Simulation summary

Formula	Symmetry	Case	Method	Remark	Result	experimental value
KMgSb	P4/nmm	-3% biaxial strain in the (110) plane	LDA	doubtful	direction-averaged optical dielectric constant 7.761; n∞ (orientational average) 2.786	-
rocksalt RbCl	-	-	r²SCAN+D4	-	direction-averaged optical dielectric constant 2.255; n∞ (orientational average) 1.502; double refraction (ne − no) 0.000	electronic permittivity 2.18 (rock-salt, 300 K), refractive index 1.493 (cubic, at 589 nm, 298 K)
Y2Ti2O5S2	I4/mmm	at 8 GPa	PBEsol	doubtful	direction-averaged optical dielectric constant 6.921; n∞ (orientational average) 2.631	-
Ba₂PCl	R-3m, rhombohedral	+0.8% [11-20] uniaxial strain	PBEsol	doubtful	direction-averaged optical dielectric constant 5.897; n∞ (orientational average) 2.428	-